Calculated properties

When a two-atom system of uncharged Zn and Sb in free space (b = 0 trajectory on the lowest electronic state found, as a function of relative translational energy) is calculated with scalar-relativistic r2SCAN (remark: not checked against measurements), the apsis of the collision at 1000 eV is 0.636 Å and the apsis of the collision at 3000 eV is 0.4572 Å.
When a neutral Li atom interacting with a second neutral Li atom in vacuum (b = 0 trajectory on the lowest electronic state found, as a function of relative translational energy) is calculated with scalar-relativistic r2SCAN (remark: not checked against measurements), the apsis of the collision at 1000 eV is 0.0860 Å.